First-principles data

At the PBEsol level, a neutral mercury vacancy in LaHg<sub>2</sub> (space group P6/mmm, hexagonal) (36 atoms/cell) shows a mean outward displacement of first-shell atoms from the defect site of -0.161 angstrom and a largest displacement of a host atom of 0.161 angstrom.
At the PBE level, a neutral nitrogen vacancy (next to 6 Hf) in Hf<sub>3</sub>NbN<sub>4</sub> (space group Pm-3m, cubic) (32 atoms/cell) shows a mean outward displacement of first-shell atoms from the defect site of 0.005 angstrom and a largest displacement of a host atom of 0.021 angstrom.
According to PBE, a neutral aluminum vacancy in GaAlAsSb (space group Pmm2, orthorhombic) (32 atoms/cell) has a mean outward displacement of first-shell atoms from the defect site of -0.291 angstrom and a largest displacement of a host atom of 0.482 angstrom.
According to r2SCAN, a neutral gallium vacancy (site 1 of 5) in Ga<sub>5</sub>AlSb<sub>6</sub> (space group P3m1, trigonal) (36 atoms/cell) has a mean outward displacement of first-shell atoms from the defect site of -0.255 angstrom and a largest displacement of a host atom of 0.306 angstrom.
According to PBEsol, a neutral Al-on-Cd antisite in Ti4CdAlC2 (space group P-6m2) (32-atom cell) has a mean outward displacement of first-shell atoms from the defect site of -0.016 angstrom and a largest displacement of a host atom of 0.035 angstrom.
According to r2SCAN+D3(BJ), a neutral cadmium vacancy in β-H<sub>2</sub>CdO<sub>2</sub> (30 atoms/cell) has a mean outward displacement of first-shell atoms from the defect site of 0.230 angstrom and a largest displacement of a host atom of 0.594 angstrom.
At the r2SCAN level, a neutral strontium vacancy in BaSr<sub>2</sub>Ti<sub>3</sub>O<sub>9</sub> (space group P-3m1, trigonal) (30 atoms/cell) shows a mean outward displacement of first-shell atoms from the defect site of 0.035 angstrom and a largest displacement of a host atom of 0.139 angstrom.
According to PBE+D3(BJ), a neutral selenium vacancy (site 2 of 3) in In<sub>2</sub>Ga<sub>2</sub>SSe<sub>3</sub> (space group P3m1, trigonal) (32 atoms/cell) has a mean outward displacement of first-shell atoms from the defect site of -0.124 angstrom and a largest displacement of a host atom of 0.368 angstrom.
At the PBE level, neutral silicon on the copper site in HfZrCu<sub>2</sub>Si<sub>4</sub> (space group P4mm, tetragonal) (32 atoms/cell) shows a mean outward displacement of first-shell atoms from the defect site of 0.026 angstrom and a largest displacement of a host atom of 0.131 angstrom.
According to PBE+D3(BJ), a neutral Sn vacancy (site 1 of 2) in Sn3GeSe8 (space group C2/m) (24-atom cell) has a mean outward displacement of first-shell atoms from the defect site of -0.340 angstrom and a largest displacement of a host atom of 0.851 angstrom.
According to PBE, a neutral tin vacancy in ZrSn<sub>3</sub>S<sub>8</sub> (space group R-3m, rhombohedral) (24 atoms/cell) has a mean outward displacement of first-shell atoms from the defect site of -0.170 angstrom and a largest displacement of a host atom of 0.829 angstrom.
According to PBEsol, a neutral oxygen vacancy (next to 1 Si and 2 Sn) in Sn<sub>2</sub>SiGeO<sub>8</sub> (space group Immm, orthorhombic) (24 atoms/cell) has a mean outward displacement of first-shell atoms from the defect site of -0.065 angstrom and a largest displacement of a host atom of 0.185 angstrom.
According to PBE, a neutral zirconium vacancy (site 1 of 2) in HfZr<sub>2</sub>TiO<sub>8</sub> (space group Pm, monoclinic) (24 atoms/cell) has a mean outward displacement of first-shell atoms from the defect site of 0.147 angstrom and a largest displacement of a host atom of 0.364 angstrom.
According to r2SCAN, a neutral P-on-As antisite (site 4 of 5) in In6PAs5 (space group Cm) (36-atom cell) has a mean outward displacement of first-shell atoms from the defect site of -0.061 angstrom and a largest displacement of a host atom of 0.066 angstrom.
At the PBEsol level, a neutral Mo vacancy (site 2 of 3) in WMo5 (space group P4/mmm) (24-atom cell) shows a mean outward displacement of first-shell atoms from the defect site of -0.022 angstrom and a largest displacement of a host atom of 0.036 angstrom.
According to PBE, a neutral Te-on-Ni antisite (site 1 of 2) in CoNi2TeO6 (space group R3) (40-atom cell) has a mean outward displacement of first-shell atoms from the defect site of 0.072 angstrom and a largest displacement of a host atom of 0.258 angstrom.
At the PBEsol level, a neutral Si vacancy (6-fold site) in PtNi3Si4 (space group Amm2) (32-atom cell) shows a mean outward displacement of first-shell atoms from the defect site of 0.063 angstrom and a largest displacement of a host atom of 0.109 angstrom.
According to PBEsol, a neutral lithium vacancy in layered alpha-LiAlO<sub>2</sub> (28 atoms/cell) has a mean outward displacement of first-shell atoms from the defect site of 0.051 angstrom and a largest displacement of a host atom of 0.058 angstrom.
According to PBEsol, neutral antimony on the indium site (site 1 of 2) in In<sub>2</sub>GaSb<sub>3</sub> (space group P3m1, trigonal) (24 atoms/cell) has a mean outward displacement of first-shell atoms from the defect site of 0.125 angstrom and a largest displacement of a host atom of 0.188 angstrom.
According to PBEsol, neutral phosphorus on the antimony site in In<sub>2</sub>PSb (space group R3m, rhombohedral) (28 atoms/cell) has a mean outward displacement of first-shell atoms from the defect site of -0.199 angstrom and a largest displacement of a host atom of 0.201 angstrom.
According to PBEsol, neutral gallium on the chromium site in CrGaO<sub>3</sub> (space group R32, rhombohedral) (40 atoms/cell) has a mean outward displacement of first-shell atoms from the defect site of 0.007 angstrom and a largest displacement of a host atom of 0.021 angstrom.
According to PBEsol, a neutral silicon vacancy in Ge<sub>3</sub>Si<sub>3</sub>N<sub>8</sub> (space group P-6, hexagonal) (28 atoms/cell) has a mean outward displacement of first-shell atoms from the defect site of 0.104 angstrom and a largest displacement of a host atom of 0.204 angstrom.
At the r2SCAN level, a neutral antimony vacancy in InAlNSb (space group R3m, rhombohedral) (28 atoms/cell) shows a mean outward displacement of first-shell atoms from the defect site of -0.450 angstrom and a largest displacement of a host atom of 0.529 angstrom.
According to PBEsol, a neutral P vacancy (next to 4 Al) in In2GaAl2P5 (space group I-4m2) (30-atom cell) has a mean outward displacement of first-shell atoms from the defect site of -0.195 angstrom and a largest displacement of a host atom of 0.221 angstrom.